Calculated properties

With PBEsol ΔSCF on r2SCAN+rVV10 geometries, we obtain for a surface Zr atom (bonded to 7 O, and to O of the adsorbate; 1.5 Å below the adsorbate-free surface's top heavy atom) beside reacted H2O2 (split into HO2 (on Zr) and H (on O)) on bare monoclinic ZrO2(-111) (coverage 0.75 per nm²) (remark: its lab check passed, but had no case like this; its calibration, in a metal, may not carry over; other products may be lower; less sure for a transition metal in a compound) a Zr 3d5/2 core-level binding energy (CLBE, from the surface's pre-adsorption vacuum level, aligned to one measured peak) of 186.54 eV.
With RPBE on rescaled r2SCAN geometries, we obtain for a freestanding 1.18-nm-thick (001)-oriented thin film of niobium monoarsenide in I4_1md (asymmetric slab of 8 atomic layers, ordered N adlayer (8.3 atoms/nm²) on the Nb-terminated top surface, 300 K, transport along the lower-conductivity in-plane <100> direction) (remark: not checked against measurements) a conductance per unit width in the ballistic limit of 4.92 G₀/nm, a specific ballistic conductance G_b/A of 0.321 ×10¹⁵ S/m², a ballistic conductance per unit area normalised by its bulk value of 6.01, a conductivity relative to bulk at the same constant relaxation time of 4.15 and a ballistic conductance relative to the clean film along the same crystal direction of 1.16.